Computed values

[HSE06 with spin-orbit coupling] Na2CdSn in P6_3/mmc: HSE06+SOC band gap = 0.00 eV, E_inv (HSE06, negative for inverted bands) = -0.02 eV, topologically nontrivial band gap calculated with HSE06 = 0.00 eV
[HSE06 with spin-orbit coupling] Ca4Bi2Te3I2 in P-3m1: HSE06+SOC band gap = 0.20 eV, topologically nontrivial band gap calculated with HSE06 = 0.20 eV
[HSE06 with spin-orbit coupling] YPtN in F-43m: HSE06+SOC band gap = 0.00 eV, E_inv (HSE06, negative for inverted bands) = -3.31 eV, topologically nontrivial band gap calculated with HSE06 = 0.00 eV
[HSE06 with spin-orbit coupling] α-cesium tin iodide: HSE06+SOC band gap = 0.08 eV, E_inv (HSE06, negative for inverted bands) = 0.08 eV, topologically nontrivial band gap calculated with HSE06 = 0.00 eV